{"compound": "Cu₄Hg₂Sn₂Te₇I", "space_group": "P1", "system": "pair in the middle configuration", "method": "GGA-PBEsol", "binding energy Eb of the defect pair (negative for attraction) [eV]": -0.058}
{"compound": "Mn₃Al₈CdSi", "space_group": "P1", "system": "closely spaced impurity pair", "method": "r²SCAN", "remark": "doubtful: the cells may be in different spin or electronic states, so their differences needn't come from the stated change", "binding energy Eb of the defect pair (negative for attraction) [eV]": -1.470}
{"compound": "Ir₄SnP₁₁", "space_group": "P1", "system": "large pair separation", "method": "r²SCAN", "remark": "doubtful", "binding energy Eb of the defect pair (negative for attraction) [eV]": -0.129}
{"compound": "Y7AuO12", "space_group": "P1", "system": "close pair", "method": "r2SCAN+D3(BJ)", "remark": "doubtful: it includes the strain energy of another functional's geometry", "binding energy Eb of the defect pair (negative for attraction) [eV]": -1.550}